DFT results

Q: What does DFT-r2SCAN give for a neutral vacancy on the silicon sublattice in Ba₃Ga₂Si₂ (Immm) (simulation box of 35 atoms)?
A: The D(E) averaged from about 0.4 eV below to about 0.4 eV above EF is 0.479 states/eV per atom.

Q: What does PET-OMat-S (machine-learned potential) give for Ti₂WB₂ (P4/mbm) (remark: without LO-TO splitting)?
A: The maximum zone-center phonon frequency (no LO-TO splitting) is 641 cm^-1.

Task: estimate the DFT-r2SCAN result for Mg₃Zn₂Sn (P4/mmm).
Answer: ΔHf -0.05 eV atom⁻¹

Q: What does SevenNet-0 (machine-learned potential) give for Ru₂RhCoAl₄(112̄0) (R3m) (6.2 Å slab)?
A: The E_surf is 2.21 J/m^2.